Simulation summary

Pb3 Se2 Te1 (C2/m, No. 12), C2/m order by r2SCAN → relative energy vs. C2/c ordering -3.885 meV per atom
Cr1 Hf2 N3 (C2/m, No. 12), C2/m order by r2SCAN (remark: doubtful: it includes the strain energy of another functional's geometry) → relative energy vs. C2/c ordering 44.61 meV per atom